Relaxed structures from a DFT study of interstitial H near the interface of SiO2 on the polar faces of Al0.25Ga0.75N

They can include metastable forms and reference structures, such as a clean host or a free molecule. Learned potentials proposed many of the starting structures, and made any amorphous part.

A periodic cell (Al20Ga59H7N75O73Si33, charge +1), relaxed in r2SCAN:
267
Lattice="11.4786 0 0 -0.4415 11.4701 0 0.8757 -0.6175 24.9292" pbc="T T T"
N 8.502 7.155 0.479
N 2.31 8.821 0.452
N 4.643 11.05 0.565
N 9.413 4.14 0.679
N 6.252 4.878 0.741
N 3.31 5.697 0.708
N 0.168 6.425 0.688
N 5.436 7.914 0.672
N 1.047 3.386 0.838
N 7.79 10.308 0.834
N 1.891 0.398 0.878
N 10.381 1.124 0.92
N 7.236 1.89 0.864
N 4.148 2.689 0.941
N 10.768 9.547 0.861
Ga 8.041 5.388 1.245
Ga 1.93 7.002 1.235
Ga 10.297 7.684 1.203
Ga 4.121 9.288 1.182
Ga 6.805 0.07 1.339
Ga 3.771 0.84 1.27
Ga 11.163 4.683 1.329
Ga 7.232 8.498 1.293
Al 1.067 10.05 1.278
Al 0.597 1.653 1.434
Ga 9.022 2.38 1.401
Ga 2.799 3.96 1.418
Al 5.033 6.159 1.365
Al 9.487 10.851 1.411
Ga 5.924 3.158 1.495
N 8.049 5.437 3.241
N 1.988 6.98 3.227
N 10.28 7.692 3.189
N 4.147 9.219 3.192
N 1.119 9.97 3.249
N 6.789 0.082 3.297
N 3.759 0.854 3.26
N 0.63 1.652 3.305
N 8.989 2.396 3.35
N 11.182 4.681 3.281
N 5.023 6.21 3.272
N 7.182 8.475 3.251
N 9.443 10.799 3.291
N 5.927 3.198 3.411
N 2.823 3.981 3.357
Ga 1.982 0.386 3.805
Al 2.45 8.703 3.793
Ga 10.728 9.471 3.787
Ga 10.336 1.12 3.928
Ga 4.145 2.65 3.943
Ga 1.044 3.437 3.946
Ga 9.405 4.201 3.924
Al 6.335 4.968 3.918
Al 3.283 5.728 3.899
Ga 0.177 6.469 3.861
Ga 8.524 7.205 3.891
Al 5.453 7.977 3.856
Ga 7.667 10.268 3.912
Ga 4.592 11.016 3.905
Ga 7.226 1.867 3.967
N 2.464 8.695 5.744
N 1.96 0.346 5.797
N 6.341 4.972 5.817
N 3.25 5.748 5.806
N 0.202 6.452 5.843
N 5.437 8.026 5.775
N 10.764 9.496 5.771
N 10.342 1.106 5.869
N 7.21 1.837 5.906
N 4.127 2.639 5.888
N 1.01 3.436 5.883
N 9.459 4.211 5.875
N 8.545 7.245 5.851
Ga 1.1 9.98 5.865
N 7.645 10.309 5.877
N 4.612 11.008 5.88
Al 1.942 6.961 6.415
Al 4.179 9.259 6.449
Al 6.783 0.089 6.489
Ga 3.722 0.837 6.498
Ga 0.627 1.623 6.493
Ga 8.998 2.397 6.465
Ga 5.915 3.186 6.492
Ga 2.799 3.954 6.462
Al 11.198 4.695 6.457
Ga 8.095 5.461 6.52
Ga 5.029 6.246 6.503
Ga 10.321 7.732 6.474
Ga 7.197 8.506 6.503
Ga 9.445 10.786 6.464
H 0.806 10.466 7.733
N 11.198 4.687 8.343
N 1.936 6.988 8.311
N 6.771 0.116 8.387
N 0.677 1.585 8.44
N 9 2.388 8.386
N 5.885 3.239 8.446
N 2.825 3.936 8.399
N 10.293 7.792 8.424
N 4.182 9.25 8.363
N 9.462 10.773 8.403
N 3.682 0.903 8.452
N 8.052 5.453 8.474
N 5.072 6.26 8.499
N 7.147 8.494 8.47
N 1.049 10.161 8.672
Ga 2.405 8.762 8.931
Ga 10.329 1.111 9.011
Ga 7.225 1.92 9.036
Al 4.139 2.699 8.958
Ga 9.432 4.174 9.03
Ga 3.285 5.704 9.041
Ga 0.132 6.479 8.963
Ga 7.669 10.296 9.02
Ga 1.043 3.416 9.053
Al 6.334 4.964 9.139
Ga 8.523 7.246 9.119
Ga 4.573 11.063 9.054
Al 2.003 0.474 9.195
Al 5.434 8.02 9.158
Ga 10.719 9.529 9.201
N 4.102 2.749 10.791
N 10.319 1.132 10.912
N 9.446 4.117 10.94
N 0.165 6.513 10.885
N 2.364 8.715 10.862
N 7.712 10.307 10.936
N 7.266 1.93 10.987
N 1.003 3.331 10.997
N 3.21 5.747 11.023
N 4.541 11.045 11.036
N 2.024 0.441 11.105
N 6.328 4.952 11.1
N 8.549 7.261 11.059
N 5.351 8.096 11.149
Al 1.885 6.979 11.223
N 10.829 9.596 11.167
Ga 6.808 0.125 11.536
Ga 11.207 4.693 11.538
Ga 3.849 1.044 11.607
Al 0.557 1.576 11.627
Al 9.03 2.386 11.579
Ga 5.835 3.106 11.583
Ga 9.434 10.858 11.618
Ga 2.762 3.915 11.664
Ga 8.172 5.422 11.673
Ga 7.227 8.556 11.699
Al 3.954 9.355 11.667
Ga 1.198 10.082 11.652
Ga 4.984 6.231 11.811
Ga 10.334 7.743 11.797
O 5.053 1.963 13.04
O 2.65 9.773 13.119
O 11.702 0.979 13.232
H 2.811 3.803 13.182
O 6.942 -0.056 13.307
O 9.294 2.141 13.273
O 11.399 5.148 13.277
H 10.543 7.83 13.309
O 8.705 5.266 13.383
O 7.53 8.922 13.468
O 4.981 6.029 13.632
O 9.081 11.048 13.757
Si 10.28 1.102 14.003
Si 7.491 10.413 14.064
Si 10.09 5.242 14.205
O 3.257 7.697 14.576
Si 5.189 2.272 14.658
Si 2.995 9.28 14.689
O 6.372 3.409 14.758
O 4.392 10.04 14.898
Si 4.123 6.362 14.96
O 3.714 2.721 15.143
O 10.149 3.999 15.227
O 2.982 5.235 15.25
O 10.101 6.552 15.192
O 10.599 1.465 15.54
O 5.594 1.015 15.572
O 6.906 10.476 15.581
O 1.14 3.238 15.701
Si 2.675 3.752 15.835
O 1.894 9.544 15.838
O 7.743 5.598 15.88
Si 5.356 10.913 15.866
Si 11.054 2.964 16.042
Si 7.107 4.085 16.056
O 5.019 6.613 16.327
Si 8.939 6.671 16.294
O 8.635 8.271 16.52
O 10.925 9.653 16.647
O 8.115 3.022 16.741
O 5.896 4.292 17.118
Si 0.967 9.388 17.179
O 4.846 10.561 17.348
O 2.97 3.779 17.401
Si 9.476 9.395 17.352
O 10.6 3.088 17.602
O 8.623 10.752 17.624
Si 5.565 5.786 17.654
O 9.447 6.177 17.751
O 1.074 7.924 17.912
Si 9.039 2.979 18.086
O 1.432 10.526 18.258
O 6.896 6.297 18.478
O 4.369 5.651 18.721
Si 3.123 4.609 18.757
Si 5.359 -0.463 18.904
O 8.855 1.595 18.876
Si 8.399 5.788 18.927
O 9.88 8.913 18.852
Si 8.467 0.039 18.953
O 1.814 5.532 18.986
O 6.893 -0.09 19.144
O 4.486 0.892 19.125
O 8.535 4.174 19.075
Si 1.371 7.059 19.279
Si 1.681 -0.371 19.779
O 3.402 3.437 19.822
O 4.44 9.722 19.79
O 2.094 1.181 19.972
O 2.586 7.812 20.033
Si 3.579 1.855 20.085
Si 9.947 9.843 20.19
O 11.187 10.87 20.205
O 8.876 6.507 20.29
O 11.557 6.886 20.262
O 8.65 10.787 20.266
Si 3.262 9.107 20.721
O 2.147 10.275 20.835
Si 10.171 7.125 21.047
O 10.03 8.717 21.329
O 4.323 1.882 21.52
O 5.805 -0.26 22.061
O 3.65 8.665 22.247
Si 5.254 1.145 22.587
O 10.111 6.442 22.552
O 6.161 8.622 23.146
O 5.367 4.172 23.216
O 1.565 7.295 23.242
O 11.495 4.251 23.272
O 2.766 4.681 23.335
O 6.45 1.918 23.374
O 10.201 1.894 23.375
O 8.794 4.092 23.379
O 7.406 6.23 23.382
O 8.232 -0.577 23.546
O 1.565 0.867 23.508
O 4.686 6.596 23.532
Si 2.707 8.365 23.546
Ga 6.045 10.364 23.49
O 8.739 8.305 23.572
O 10.365 10.32 23.638
O 4.152 0.611 23.742
Ga 7.032 3.701 23.713
Ga 1.2 5.55 23.655
Si 8.964 6.716 23.663
O 1.997 9.84 23.696
Si 10.22 3.441 23.786
Si 4.219 5.057 23.831
Si 6.162 7.219 23.819
Ga 11.292 0.575 23.862
Si 2.728 -0.077 24.037
Si 8.881 9.834 23.988
H 1.954 2.766 24.741
H 8.075 1.248 24.767
H 11.6 9.031 24.768
H 5.129 2.128 24.857

A periodic cell (Al20Ga59H7N75O73Si33, charge -1), relaxed in r2SCAN:
267
Lattice="11.4786 0 0 -0.4415 11.4701 0 0.8757 -0.6175 24.9292" pbc="T T T"
N 2.294 8.845 0.43
N 8.488 7.184 0.482
N 4.616 11.075 0.578
N 9.392 4.162 0.67
N 6.235 4.9 0.747
N 3.29 5.719 0.713
N 0.154 6.447 0.69
N 5.42 7.932 0.68
N 1.036 3.394 0.843
N 10.748 9.573 0.825
N 7.773 10.331 0.823
N 1.871 0.421 0.852
N 10.371 1.146 0.916
N 7.217 1.911 0.863
N 4.125 2.703 0.961
Ga 10.289 7.718 1.226
Ga 4.095 9.307 1.207
Ga 3.732 0.854 1.322
Ga 11.148 4.696 1.326
Ga 8.026 5.415 1.262
Ga 1.915 7.036 1.263
Ga 7.217 8.521 1.311
Al 1.046 10.072 1.277
Ga 6.786 0.092 1.352
Ga 9.006 2.4 1.406
Ga 2.78 3.985 1.445
Al 5.01 6.179 1.386
Al 9.476 10.866 1.418
Al 0.591 1.659 1.465
Ga 5.903 3.176 1.508
N 8.028 5.462 3.244
N 1.968 7.025 3.232
N 10.272 7.727 3.19
N 4.122 9.242 3.189
N 1.1 9.989 3.179
N 6.769 0.102 3.296
N 3.714 0.863 3.291
N 0.625 1.643 3.324
N 8.966 2.414 3.344
N 11.16 4.678 3.259
N 4.995 6.23 3.285
N 7.164 8.493 3.254
N 9.427 10.816 3.28
N 5.901 3.218 3.417
N 2.8 4.016 3.374
Ga 10.768 9.518 3.838
Ga 1.939 0.316 3.908
Ga 10.318 1.132 3.932
Ga 9.387 4.219 3.926
Al 6.311 4.991 3.933
Al 3.241 5.777 3.942
Ga 0.159 6.474 3.855
Ga 8.527 7.236 3.911
Al 5.427 8.001 3.868
Al 2.399 8.774 3.859
Ga 7.658 10.286 3.917
Ga 4.569 11.031 3.92
Ga 7.204 1.885 3.973
Ga 4.11 2.665 3.96
Ga 1.022 3.438 3.955
N 2.498 8.773 5.733
N 1.925 0.302 5.847
N 6.316 4.992 5.826
N 3.189 5.809 5.845
N 0.164 6.381 5.785
N 5.441 8.039 5.778
N 10.717 9.566 5.75
N 10.309 1.134 5.864
N 7.185 1.855 5.907
N 4.101 2.664 5.896
N 0.992 3.43 5.883
N 9.426 4.216 5.871
N 8.555 7.263 5.859
N 7.609 10.327 5.872
N 4.606 11.035 5.883
Al 11.175 4.686 6.441
Al 4.163 9.272 6.433
Ga 9.418 10.8 6.435
Al 6.761 0.105 6.486
Ga 3.678 0.84 6.481
Ga 0.622 1.604 6.474
Ga 8.974 2.412 6.461
Ga 5.888 3.204 6.493
Ga 2.767 3.997 6.462
Ga 8.084 5.49 6.518
Ga 4.984 6.27 6.506
Al 1.824 7.102 6.485
Ga 10.401 7.773 6.476
Ga 7.199 8.51 6.497
Ga 1.036 9.913 6.488
H 0.668 8.251 7.126
N 11.183 4.682 8.335
N 6.763 0.118 8.385
N 3.681 0.898 8.443
N 0.649 1.599 8.424
N 8.979 2.396 8.384
N 2.819 3.915 8.401
N 1.976 6.927 8.43
N 10.238 7.77 8.442
N 4.179 9.241 8.361
N 9.44 10.78 8.382
N 5.869 3.236 8.452
N 8.037 5.449 8.476
N 5.077 6.253 8.51
N 7.129 8.493 8.469
N 1.078 10.148 8.487
Al 4.124 2.681 8.947
Ga 0.113 6.482 8.946
Ga 2.376 8.776 8.92
Ga 10.315 1.113 8.974
Ga 7.211 1.918 9.027
Ga 1.033 3.412 9.034
Ga 9.421 4.179 9.022
Ga 7.662 10.289 8.999
Ga 4.561 11.047 9.025
Al 1.962 0.405 9.057
Al 6.33 4.959 9.137
Ga 3.308 5.664 9.057
Ga 8.502 7.246 9.118
Ga 10.782 9.539 9.06
Al 5.42 8.019 9.152
N 4.095 2.733 10.791
N 10.307 1.132 10.886
N 9.439 4.115 10.939
N 0.152 6.499 10.879
N 2.37 8.707 10.869
N 7.694 10.299 10.924
N 1.994 0.415 11.018
N 7.262 1.922 10.981
N 0.999 3.327 10.985
N 4.539 11.031 11.022
N 6.324 4.938 11.108
N 3.223 5.716 11.055
Al 1.89 6.958 11.117
N 8.529 7.247 11.066
N 10.816 9.583 11.074
N 5.346 8.088 11.157
Ga 6.797 0.121 11.525
Ga 3.807 1.004 11.502
Ga 11.206 4.689 11.523
Ga 1.163 10.064 11.509
Ga 9.435 10.841 11.521
Al 0.555 1.565 11.569
Al 9.025 2.38 11.562
Ga 5.829 3.09 11.583
Ga 2.754 3.895 11.673
Ga 8.166 5.414 11.676
Ga 10.332 7.747 11.746
Ga 7.22 8.547 11.695
Al 3.948 9.346 11.682
Ga 4.984 6.224 11.813
O 5.104 1.996 13.05
O 2.764 9.739 13.139
O 11.723 1.002 13.196
H 2.788 3.737 13.19
O 6.952 -0.063 13.3
O 9.303 2.148 13.261
O 11.395 5.125 13.273
H 10.527 7.862 13.261
O 8.697 5.256 13.399
O 7.544 8.924 13.466
O 5.016 6.058 13.648
O 9.105 11.053 13.746
Si 10.301 1.102 13.964
Si 7.526 10.421 14.042
Si 10.092 5.238 14.197
Si 5.236 2.275 14.657
O 3.293 7.694 14.696
Si 3.054 9.281 14.707
O 6.406 3.423 14.801
Si 4.171 6.358 14.984
O 4.447 10.027 14.977
O 3.759 2.702 15.171
O 10.169 4.013 15.25
O 10.113 6.556 15.184
O 3.034 5.221 15.258
O 10.63 1.468 15.506
O 5.649 1.023 15.582
O 6.975 10.497 15.575
O 1.176 3.236 15.694
Si 2.715 3.741 15.83
O 1.909 9.573 15.824
O 7.778 5.586 15.926
Si 5.43 10.927 15.883
Si 11.088 2.958 16.02
Si 7.15 4.07 16.096
Si 8.973 6.671 16.304
O 5.083 6.574 16.352
O 8.657 8.269 16.542
O 10.933 9.679 16.661
O 8.163 3.001 16.768
O 5.958 4.263 17.185
Si 0.988 9.413 17.162
O 2.998 3.78 17.403
Si 9.488 9.402 17.37
O 4.968 10.589 17.387
O 10.658 3.065 17.594
Si 5.617 5.765 17.686
O 8.618 10.746 17.666
O 9.498 6.187 17.762
O 1.085 7.952 17.911
Si 9.105 2.969 18.099
O 1.461 10.553 18.238
O 6.945 6.285 18.515
O 4.407 5.646 18.741
Si 3.148 4.621 18.751
Si 5.409 -0.433 18.936
O 8.93 1.594 18.91
Si 8.459 5.788 18.941
O 9.901 8.916 18.865
Si 8.5 0.049 19.002
O 1.844 5.557 18.956
O 4.503 0.907 19.117
O 8.614 4.174 19.085
O 6.926 -0.024 19.235
Si 1.399 7.08 19.27
Si 1.71 -0.356 19.763
O 3.402 3.452 19.825
O 4.478 9.743 19.803
O 2.117 1.195 19.965
O 2.625 7.831 20.006
Si 3.6 1.872 20.082
Si 9.988 9.845 20.203
O 11.213 10.888 20.179
O 8.929 6.513 20.301
O 11.601 6.884 20.271
O 8.685 10.778 20.302
Si 3.291 9.119 20.723
O 2.17 10.283 20.811
Si 10.219 7.128 21.071
O 10.104 8.723 21.337
O 4.362 1.909 21.5
O 5.778 -0.257 22.087
O 3.655 8.661 22.241
Si 5.255 1.166 22.599
O 10.122 6.461 22.574
O 5.347 4.172 23.233
O 1.557 7.321 23.223
O 6.154 8.641 23.158
O 11.482 4.278 23.27
O 2.756 4.712 23.327
O 6.461 1.934 23.368
O 10.201 1.923 23.359
O 8.777 4.104 23.362
O 7.407 6.261 23.385
O 8.202 -0.557 23.54
O 1.55 0.884 23.47
O 4.692 6.601 23.526
O 8.746 8.338 23.544
Si 2.699 8.389 23.547
Ga 6.015 10.379 23.531
O 2.011 9.877 23.647
O 10.334 10.365 23.602
O 4.126 0.677 23.731
Ga 7.02 3.719 23.735
Ga 1.19 5.579 23.674
Si 8.961 6.753 23.677
Si 10.206 3.466 23.785
Si 4.206 5.073 23.846
Si 6.155 7.237 23.836
Ga 11.285 0.606 23.873
Si 2.717 -0.043 24.026
Si 8.862 9.866 23.984
H 1.953 2.76 24.748
H 11.571 9.045 24.733
H 8.05 1.268 24.767
H 5.081 2.131 24.876

A periodic cell (Al20Ga59H7N75O73Si33, net moment 1 μB), relaxed in r2SCAN:
267
Lattice="11.4786 0 0 -0.4415 11.4701 0 0.8757 -0.6175 24.9292" pbc="T T T"
N 2.296 8.831 0.443
N 8.493 7.167 0.487
N 4.624 11.055 0.581
N 9.403 4.147 0.683
N 6.24 4.886 0.744
N 3.293 5.709 0.719
N 0.159 6.438 0.704
N 5.421 7.924 0.683
N 1.033 3.387 0.845
N 10.753 9.557 0.842
N 7.785 10.317 0.838
N 1.879 0.408 0.861
N 10.373 1.125 0.925
N 7.226 1.896 0.864
N 4.133 2.69 0.949
Ga 10.291 7.705 1.23
Ga 4.093 9.292 1.212
Ga 6.793 0.077 1.346
Ga 3.744 0.841 1.304
Ga 11.153 4.692 1.34
Ga 8.031 5.398 1.253
Ga 1.919 7.024 1.266
Ga 7.22 8.508 1.303
Al 1.051 10.059 1.279
Ga 9.014 2.384 1.406
Ga 2.785 3.967 1.425
Al 5.019 6.166 1.374
Al 9.485 10.848 1.435
Al 0.593 1.649 1.455
Ga 5.911 3.162 1.497
N 8.037 5.445 3.241
N 10.276 7.717 3.21
N 4.108 9.222 3.216
N 1.102 9.98 3.196
N 6.777 0.084 3.297
N 3.728 0.851 3.279
N 0.628 1.641 3.318
N 8.977 2.4 3.35
N 11.172 4.686 3.285
N 5.009 6.214 3.275
N 1.974 7.01 3.253
N 7.162 8.481 3.253
N 9.445 10.792 3.308
N 5.914 3.202 3.409
N 2.808 3.995 3.358
Ga 1.951 0.325 3.872
Ga 10.328 1.12 3.932
Ga 4.125 2.653 3.938
Ga 1.033 3.431 3.948
Ga 9.394 4.206 3.925
Al 6.322 4.973 3.919
Al 3.264 5.746 3.906
Ga 0.166 6.478 3.874
Ga 8.517 7.219 3.891
Al 5.427 7.984 3.861
Al 2.384 8.757 3.877
Ga 10.782 9.498 3.859
Ga 7.663 10.27 3.916
Ga 4.576 11.017 3.912
Ga 7.212 1.869 3.967
N 1.942 0.338 5.817
N 6.33 4.973 5.816
N 3.236 5.757 5.81
N 0.19 6.449 5.85
N 8.527 7.244 5.846
N 5.421 8.024 5.773
N 2.408 8.737 5.803
N 10.774 9.509 5.806
N 10.325 1.11 5.867
N 7.195 1.836 5.904
N 4.12 2.655 5.876
N 0.999 3.441 5.88
N 9.446 4.212 5.873
N 7.625 10.308 5.875
N 4.603 11.006 5.879
Al 1.931 6.984 6.422
Al 4.146 9.251 6.444
Ga 1.058 10.027 6.443
Al 6.766 0.085 6.485
Ga 3.705 0.845 6.463
Ga 0.624 1.617 6.478
Ga 8.986 2.395 6.459
Ga 5.902 3.186 6.487
Ga 2.785 3.959 6.455
Al 11.188 4.695 6.455
Ga 8.085 5.462 6.517
Ga 5.015 6.246 6.501
Ga 10.307 7.741 6.458
Ga 7.179 8.505 6.496
Ga 9.435 10.778 6.45
N 11.19 4.665 8.34
N 1.934 6.964 8.325
N 6.761 0.105 8.385
N 3.686 0.918 8.407
N 0.664 1.569 8.425
N 8.985 2.381 8.379
N 5.876 3.231 8.444
N 2.816 3.925 8.393
N 10.282 7.767 8.408
N 4.194 9.216 8.353
N 1.048 10.084 8.402
N 9.44 10.767 8.389
N 8.043 5.444 8.472
N 5.067 6.244 8.5
N 7.142 8.48 8.464
Al 4.126 2.687 8.943
Ga 0.126 6.462 8.944
Ga 2.385 8.764 8.93
Ga 10.321 1.101 8.979
Ga 7.213 1.908 9.025
Ga 1.04 3.387 9.038
Ga 9.424 4.164 9.021
Ga 3.278 5.689 9.034
Ga 7.661 10.282 9.006
Ga 4.554 11.044 9.029
Al 1.983 0.356 9.056
Al 6.328 4.952 9.134
Ga 8.522 7.239 9.106
Al 5.431 8.005 9.15
Ga 10.777 9.534 9.076
H 2.821 10.596 9.838
N 4.095 2.726 10.781
N 10.306 1.122 10.886
N 9.437 4.103 10.934
N 0.154 6.485 10.869
N 2.36 8.664 10.887
N 7.705 10.291 10.927
N 1.994 0.407 11.042
N 7.263 1.92 10.979
N 0.997 3.313 10.986
N 3.209 5.714 11.023
N 6.323 4.934 11.098
N 8.543 7.246 11.05
N 5.349 8.079 11.148
N 10.838 9.579 11.081
N 4.561 11.031 11.054
Al 1.874 6.934 11.21
Ga 6.82 0.12 11.537
Ga 11.201 4.673 11.523
Ga 9.445 10.832 11.539
Ga 3.823 1.012 11.552
Al 0.547 1.553 11.579
Al 9.026 2.371 11.564
Ga 5.827 3.086 11.576
Ga 1.184 10.051 11.606
Ga 2.755 3.886 11.656
Ga 8.167 5.41 11.663
Ga 10.337 7.74 11.746
Ga 7.225 8.541 11.692
Al 3.952 9.332 11.672
Ga 4.979 6.214 11.801
O 5.064 1.968 13.036
O 2.672 9.767 13.121
O 11.713 0.965 13.196
H 2.802 3.771 13.176
O 6.966 -0.047 13.309
O 9.305 2.128 13.258
O 11.397 5.138 13.264
H 10.547 7.856 13.26
O 8.7 5.258 13.38
O 7.524 8.917 13.463
O 4.988 6.032 13.629
O 9.098 11.031 13.759
Si 10.294 1.082 13.974
Si 7.512 10.41 14.055
Si 10.09 5.237 14.19
Si 5.204 2.267 14.648
O 3.267 7.696 14.603
Si 3.007 9.281 14.686
O 6.383 3.408 14.763
O 4.406 10.034 14.91
Si 4.135 6.359 14.958
O 3.731 2.715 15.15
O 10.154 4 15.223
O 2.994 5.231 15.244
O 10.103 6.551 15.176
O 10.62 1.459 15.51
O 5.609 1.012 15.57
O 6.926 10.472 15.575
O 1.152 3.236 15.685
Si 2.687 3.748 15.823
O 1.898 9.548 15.832
O 7.753 5.591 15.886
Si 5.378 10.911 15.862
Si 11.065 2.955 16.018
Si 7.12 4.077 16.058
O 5.036 6.598 16.327
Si 8.95 6.668 16.286
O 8.642 8.267 16.518
O 10.927 9.658 16.648
O 8.129 3.011 16.739
O 5.915 4.28 17.129
Si 0.972 9.393 17.172
O 2.971 3.781 17.393
Si 9.478 9.393 17.351
O 4.881 10.56 17.35
O 10.619 3.071 17.583
O 8.62 10.747 17.629
Si 5.58 5.775 17.654
O 9.463 6.177 17.744
O 1.073 7.93 17.911
Si 9.061 2.971 18.078
O 1.44 10.532 18.248
O 6.911 6.288 18.48
Si 3.128 4.611 18.748
O 4.379 5.645 18.718
Si 5.37 -0.46 18.904
O 8.877 1.591 18.876
Si 8.419 5.784 18.921
O 9.881 8.911 18.85
Si 8.473 0.039 18.959
O 1.821 5.537 18.976
O 4.484 0.89 19.108
O 8.563 4.17 19.066
O 6.899 -0.071 19.162
Si 1.376 7.063 19.277
Si 1.688 -0.371 19.771
O 3.4 3.436 19.812
O 4.449 9.726 19.79
O 2.101 1.181 19.968
O 2.597 7.815 20.02
Si 3.587 1.855 20.076
Si 9.955 9.84 20.189
O 11.191 10.871 20.19
O 8.892 6.503 20.285
O 11.567 6.884 20.266
O 8.657 10.782 20.269
Si 3.27 9.107 20.722
O 2.151 10.272 20.823
Si 10.18 7.122 21.054
O 10.044 8.716 21.326
O 4.348 1.888 21.496
O 5.793 -0.266 22.076
O 3.648 8.656 22.242
Si 5.255 1.15 22.588
O 10.102 6.449 22.558
O 5.349 4.168 23.235
O 1.555 7.307 23.237
O 6.154 8.628 23.152
O 11.483 4.27 23.28
O 2.755 4.695 23.34
O 6.455 1.925 23.364
O 10.203 1.907 23.377
O 8.784 4.095 23.378
O 7.401 6.244 23.393
O 1.553 0.874 23.49
O 4.684 6.597 23.534
Si 2.7 8.374 23.549
Ga 6.023 10.366 23.519
O 8.21 -0.571 23.559
O 8.739 8.32 23.567
O 10.344 10.341 23.61
O 4.136 0.645 23.729
Ga 7.022 3.707 23.725
Ga 1.192 5.566 23.678
Si 8.958 6.733 23.675
O 2.004 9.857 23.669
Si 10.212 3.452 23.794
Si 4.206 5.065 23.846
Si 6.153 7.228 23.834
Ga 11.287 0.584 23.874
Si 2.721 -0.061 24.029
Si 8.871 9.849 23.994
H 1.937 2.76 24.749
H 11.573 9.033 24.75
H 8.066 1.251 24.767
H 5.1 2.118 24.864
